formula; case; method; remark; result
gas-phase dissociative ionization e⁻ + FeCp(CO)2 → Fe(CO)2 + Cp⁺ + 2 e⁻; -; PBE0-D3(BJ)//ωB97X-D3(BJ); not checked against measurements; 0 K thermochemical threshold energy 12.08 eV
amorphous In-Ga-Zn-O (In:Ga:Zn = 1:3:2); O atom (bonded to 3 Ga at 1.83 to 1.88 Å), sample 1, generated by quenching, no defect introduced; LAK on r2SCAN geometries; "such values missed their lab check; a learned potential made the glass"; ¹⁷O quadrupole coupling constant (C_Q) 4.92 MHz